1. NaCa₂Zn₄N₄F (space group #11): Meep, on r2SCAN with the gap of HSE06 wire-grid PER at 193 nm 37.3 dB, transmittance of the wire-grid polariser at a wavelength of 193 nm 27 %